Q: What does SevenNet-l3i5 (machine-learned potential) give for the magnesium indium nitride Mg2InN (R-3m)?
A: The enthalpy of formation is -0.44 eV per atom.

Q: What does r2SCAN+rVV10 give for Ti3S2Se4 (P3m1)?
A: The V/N is 21.1 Å^3/atom.

Q: What does WC give for the thallium silver rhodium hydride Tl2AgRhH6 (P-3m1)?
A: The lowest optical phonon frequency at Γ (imaginary shown as negative) is -202.2 1/cm.

Task: estimate the MS2 result for PtSeTe (P3m1).
Answer: N(E) within ~0.2 eV of EF 0.318 states/eV per atom and Fermi-surface average of vF 4.760 10⁵ m/s